When chalcopyrite CuAlTe2 (temperature: 300) is calculated with r2SCAN+rVV10, the largest principal value of the r2SCAN BTE lattice thermal conductivity tensor at 300 K is 11.13 W m-1 K-1, the Tr(κL)/3 of the isotopically pure material at 300 K (BTE, r2SCAN functional) is 11.28 W m-1 K-1, the proportion of heat-carrying phonon scattering due to four-phonon interactions in an r2SCAN BTE calculation at 300 K is 16.6 %, the Λ at κ_cum/κL = 0.5 (r2SCAN phonon BTE, 300 K) is 195.8 nm, the r2SCAN phonon thermal conductivity in the a direction at 300 K from Boltzmann transport theory is 11.13 W m-1 K-1 and the phonon thermal conductivity along b at 300 K from r²SCAN Boltzmann transport calculations is 11.13 W m-1 K-1. Measurements on it find a thermal conductivity of 3.2 W/(m K) (chalcopyrite). When TaVMnCo2NiSb3 [Cm] is calculated with DFT-r2SCAN, the crystal density is 8.98 g/cm3, the E_hull (compound itself excluded from the hull) is 36 meV per atom, the cohesive energy Ec is 4.45 eV atom⁻¹ and the N(EF) is 0.43 per eV per atom. When CoFe3S4 [P-42m] is calculated with DFT-r2SCAN, the enthalpy of formation is -0.50 eV atom⁻¹. When Li3YMg4 [Im-3m] is calculated with DFT-r2SCAN, the volume per atom is 24.1 Å^3/atom. We ran DFT-r2SCAN on KTaO3 [Pm-3m] and found that its crystal density is 7.01 g/cm3, its E_hull (compound itself excluded from the hull) is -86 meV per atom and its cohesive energy Ec is 6.39 eV atom⁻¹. When it is measured, the density is 7.013 g/cm³ (perovskite type, X-ray cell volume). We ran harmonic phonons in HSE06 (as a correction to r2SCAN's) on TaBO4 [I41/amd] and found that its minimum Γ-point optical mode frequency with the HSE06 hybrid functional (imaginary modes negative) is 169 cm-1, its highest zone-centre mode wavenumber from HSE06 neglecting LO/TO splitting is 1014 cm-1, its phonon ω_min over cell-doubling q (HSE06, < 0 if imaginary) is 101 cm-1, its HSE06 most negative phonon frequency (0 if no imaginary modes) is 0 cm-1, its maximum phonon frequency (HSE06) is 1191 cm-1 and its average phonon frequency (HSE06) is 554 cm-1. We ran r2SCAN+rVV10 on Ba3Sb [C2/m] (remark: the magnetic order is undecided) and found that its largest site-resolved magnetic moment is 0.14 Bohr magnetons, its magnetisation μ0M is 0.06 T and its absolute value of the spin polarization at EF is 89 %. When RuC [F-43m] (temperature: 300) is calculated with DFT-r2SCAN, the largest principal value of the r2SCAN BTE lattice thermal conductivity tensor at 300 K is 133.99 W m-1 K-1, the Tr(κL)/3 of the isotopically pure material at 300 K (BTE, r2SCAN functional) is 169.75 W m-1 K-1, the proportion of heat-carrying phonon scattering due to four-phonon interactions in an r2SCAN BTE calculation at 300 K is 6.7 %, the Λ at κ_cum/κL = 0.5 (r2SCAN phonon BTE, 300 K) is 206.5 nm, the r2SCAN phonon thermal conductivity in the a direction at 300 K from Boltzmann transport theory is 133.99 W m-1 K-1 and the phonon thermal conductivity along b at 300 K from r²SCAN Boltzmann transport calculations is 133.99 W m-1 K-1. We ran DFT-r2SCAN on Sc5HfN5 [C2/m] and found that its incompressibility is 193 GPa. We ran r2SCAN+rVV10 on BaMgSnBi [P4/nmm] and found that its crystal density is 6.06 g/cm3, its cohesive energy Ec is 3.17 eV atom⁻¹ and its N(EF) is 0.325 per eV per atom. When NdCrS3 [Pnma] is calculated with DFT-r2SCAN, the enthalpy of formation is -1.74 eV atom⁻¹. When Ba2Pd(PO4)2 [C2/m] is calculated with full matrix elements in PBEsol, on HSE06's bands (remark: not converged), the electron mobility calculated with full electron–phonon matrix elements is 1 cm2/V·s. When a (120)-oriented Sr3CaB8O16 surface [P-1] is calculated with DFT-r2SCAN, the specific surface energy is 0.70 J/m². We ran isotropic Eliashberg theory in r2SCAN on rhombohedral Ni3C and found that its isotropic Migdal–Eliashberg critical temperature is 0.1 K. We ran DFT-r2SCAN on LiCa2Pd6 [Fm-3m] and found that its incompressibility is 88 GPa. We ran an independent-particle absorption spectrum (r2SCAN, shifted to HSE06's gap) on SiP6SeCl2 [P21/c] (gap: HSE06, wavelength: 589, thickness: 500) and found that its calculated absorption onset offset E_onset − Eg is 0.00 eV, its index of refraction at 589 nm is 2.74 and its birefringence (λ = 589 nm) is 0.383.